First-principles data

According to r2SCAN, AgAu7Ga2 [I4/mmm, #139] has an average Bader volume of Ag of 15.5 Å³, an average Bader volume of Au of 20.5 Å³ and an average Bader volume of Ga of 11.5 Å³. According to r2SCAN+U, FePdTeO6 [P42nm, #102] has an average Bader volume of Fe of 7.6 Å³, an average Bader volume of Pd of 12.1 Å³, an average Bader volume of Te of 8.8 Å³ and an average Bader volume of O of 12.0 Å³. At the r2SCAN level, Ca5GeSi2 [I4/mcm] shows a mean atomic volume of 27.1 Å³ per atom. According to r2SCAN shifted to the HSE06 gap, NaInSnF6 [P42nm, #102] has a lowest photon energy with direct absorption coefficient α_dir ≥ 1 μm⁻¹ of 4.88 eV, a calculated E_onset − E_g of 0.05 eV, a lowest photon energy with direct absorption coefficient α_dir ≥ 10 μm⁻¹ of 4.89 eV, an α at 589 nm (direct transitions only) of 0.00 per μm and a limiting efficiency of a 0.5-micrometre-thick solar cell based on the direct absorption spectrum of 0.0 %. At the r2SCAN level, BaPd2Ag3 [P6/mmm, #191] shows a 5d-projected local density of states at the Fermi level per eV per barium atom of 0.32, a 4d-projected local density of states at the Fermi level per eV per palladium atom of 0.14 and a 4d-projected local density of states at the Fermi level per eV per silver atom of 0.036. At the r2SCAN+rVV10 level, Ba2In2SnBi4 [C2/m, #12] shows a formation enthalpy of -0.53 eV/atom. According to r2SCAN, Sc7C5 [C2/m, #12] has an unscreened Drude ħω_p of 1.80 eV, a minimum unscreened plasma energy over polarizations of 1.36 eV, a lowest plasmon excitation energy of 10.85 eV, a solar absorptance α_s (opaque) of 61 %, a T_vis of a 10 nm film of 33 % and a width of the hyperbolic region of 0.00 eV. At the r2SCAN+U level, SrMn6O12 [C2/m, #12] shows an elastic shear modulus of 56.9 GPa, an E-modulus of 150 GPa, a Poisson's ratio ν of 0.32, a density ρ of 4.89 g/cc, a bulk modulus of 125 GPa and a universal elastic anisotropy index of 1.3. At the r2SCAN+rVV10 level, C8HN4O2Rb [P21/c, #14] shows a shortest N–H bond length of 1.02 angstrom, a shortest C–N bond length of 1.16 angstrom, a shortest C–O bond length of 1.22 angstrom, a d_NN(C–C) of 1.39 angstrom and a shortest Rb–O bond length of 2.91 angstrom. According to r2SCAN+rVV10, NbSbF10 [P-1, #2] has a density-of-states mass of conduction electrons of 15 m_0, an effective density of states in the conduction band at 300 K of 1.5e+21 cm^-3, an energy of the next conduction band above the lowest one of 0.01 eV, a hole effective mass of 32 m_0, a hole density-of-states effective mass of 18 m_0 and a valence band effective density of states N_v at 300 K of 1.9e+21 cm^-3. At the r2SCAN shifted to the HSE06 gap level, Sr2PN3 [Cmcm] shows an index of refraction for a-polarized light (589 nm) of 2.24, a b-axis refractive index at 589 nm of 2.18 and a refractive index n_c at 589 nm of 2.15. According to r2SCAN, Sc2NiP [P21/m, #11] has an elastic constant C11 of 203 GPa, an elastic constant C12 of 75.8 GPa, an elastic constant C13 of 63.9 GPa, an elastic constant C22 of 210 GPa, an elastic constant C23 of 72.6 GPa and an elastic constant C33 of 182 GPa.